Computed values

r²SCAN run on orthorhombic AgPdGaO4 (Imma, no. 74), (101) facet, terminated by half a layer of Ga, with Ag beneath finished: work function = 5.20 eV
r²SCAN run on orthorhombic MnRhAs2 (Pmc21, no. 26), (001) facet, MnRh-terminated, with As beneath finished: work function = 4.31 eV
r²SCAN run on tetragonal Hf2PdSb3 (P-4m2, no. 115), (101) facet, Sb-terminated, with Pd beneath finished: work function = 4.83 eV
r²SCAN run on hexagonal ScRhAs (P-62m, no. 189), (10-10) facet, Rh-terminated, with As beneath finished: work function = 4.08 eV